First-principles data

orthorhombic K₂ZrS₃ [Cmcm, orthorhombic]; r²SCAN+rVV10; effective mass of holes in the c direction: 0.46 mₑ; b-axis hole effective mass: 0.84 mₑ; a-axis hole mass m_h,a: 19 mₑ
monoclinic Co₂O(PO₄) [C2/c, monoclinic]; r²SCAN+U; hole band mass in a direction inclined at 14° to [001]: 1.3 mₑ; b-axis hole effective mass: 2.8 mₑ; hole effective mass at 14 degrees from the direction perpendicular to the bc plane: 5.1 mₑ
Ca(OH)2 [P21/c]; r²SCAN; effective mass of holes in the c direction: 0.88 mₑ; b-axis hole effective mass: 21 mₑ; hole effective mass perpendicular to the bc plane: 32 mₑ
triclinic Mg₂FeWO₆ [P1, triclinic]; r²SCAN+U; m_h* at 4° from [110]: 19 mₑ
monoclinic CsKMnCl₄ [P2₁/m, monoclinic]; r²SCAN+U+rVV10; b-axis hole effective mass: 0.70 mₑ; a-axis hole mass m_h,a: 20 mₑ
C2H9N4NaO3S [P-1]; r²SCAN+rVV10; m_h* at 8° from [101]: 2.5 mₑ; m_h* at 16° from [101̄]: 18 mₑ
BaP3 [C2/m]; r²SCAN; b-axis hole effective mass: 0.19 mₑ; hole band mass in a direction inclined at 2° to [100]: 0.31 mₑ; m_h at 2° to the (001) plane normal: 3.4 mₑ
monoclinic Ca₂GaNbO₆ [P2₁/c, monoclinic]; r²SCAN; hole effective mass at 14 degrees from the direction perpendicular to the bc plane: 4.2 mₑ; b-axis hole effective mass: 4.3 mₑ; hole band mass in a direction inclined at 14° to [001]: 4.6 mₑ
monoclinic Ca₂ZnPN [P2₁/m, monoclinic]; r²SCAN; b-axis hole effective mass: 0.14 mₑ; hole band mass in a direction inclined at 2° to [001]: 1.1 mₑ; hole effective mass at 2 degrees from the direction perpendicular to the bc plane: 2.0 mₑ
orthorhombic CrBON [Pmc2₁, orthorhombic]; r²SCAN; effective mass of holes in the c direction: 1.1 mₑ; a-axis hole mass m_h,a: 10 mₑ
monoclinic K₂TcBr₄Cl₂ [C2/m, monoclinic]; r²SCAN+rVV10; hole effective mass perpendicular to the bc plane: 1.6 mₑ; effective mass of holes in the c direction: 3.2 mₑ; b-axis hole effective mass: 3.3 mₑ
monoclinic CsRbSiTe₂Se [C2/m, monoclinic]; r²SCAN+rVV10; b-axis hole effective mass: 1.1 mₑ; m_h at 13° to the (001) plane normal: 2.0 mₑ; hole band mass in a direction inclined at 13° to [100]: 6.0 mₑ
hexagonal Ba₃TaN₃Cl₂ [P6₃cm, hexagonal]; r²SCAN; in-plane (ab) hole effective mass: 3.2 mₑ; effective mass of holes in the c direction: 3.6 mₑ
monoclinic SrCrF₅ [C2/c, monoclinic]; r²SCAN+U; a-axis hole mass m_h,a: 16 mₑ; b-axis hole effective mass: 26 mₑ
monoclinic Na₂TcCl₂F₄ [C2/m, monoclinic]; r²SCAN; b-axis hole effective mass: 1.4 mₑ; m_h at 17° to the (001) plane normal: 2.2 mₑ
orthorhombic La₂Se₂S [Cmc2₁, orthorhombic]; r²SCAN+rVV10; b-axis hole effective mass: 0.35 mₑ; a-axis hole mass m_h,a: 1.4 mₑ; effective mass of holes in the c direction: 2.4 mₑ
triclinic C₁₀H₁₁Br₂CuNO₅S [P1̄, triclinic]; r²SCAN+rVV10; hole band mass in a direction inclined at 16° to [100]: 6.0 mₑ; hole effective mass at 17° from the normal to the ac plane: 12 mₑ; m_h at 10° to the (001) plane normal: 16 mₑ
rhombohedral Cs₃Tl₃VBr₈ [R3̄m, rhombohedral]; r²SCAN+U+rVV10; in-plane (ab) hole effective mass: 15 mₑ
monoclinic Rb₂LiPa₂Se₆ [C2/m, monoclinic]; r²SCAN+rVV10; b-axis hole effective mass: 22 mₑ
orthorhombic Er₃B₅O₁₂ [Pmna, orthorhombic]; r²SCAN; effective mass of holes in the c direction: 2.3 mₑ; b-axis hole effective mass: 14 mₑ; a-axis hole mass m_h,a: 17 mₑ
K2Np(BO3)2 [R-3m]; r²SCAN; in-plane (ab) hole effective mass: 17 mₑ
C3H14FInN2O6P2 [P-1]; r²SCAN+rVV10; hole band mass in a direction inclined at 5° to [100]: 6.7 mₑ; m_h* at 13° from [011]: 38 mₑ
YHTe [P-6m2]; r²SCAN; in-plane (ab) hole effective mass: 0.17 mₑ; effective mass of holes in the c direction: 1.0 mₑ
monoclinic K₂PtRh₂O₆ [C2/m, monoclinic]; r²SCAN; a-axis hole mass m_h,a: 4.8 mₑ; b-axis hole effective mass: 5.1 mₑ; out-of-plane hole effective mass (⊥ ab): 50 mₑ